Computed values

monoclinic Pb6SSe5 (space group C2/m, #12) (+0.5% (100) biaxial strain) was studied in PBEsol (remark: without LO-TO splitting), where its ω_max(Γ) equals 166 cm^-1.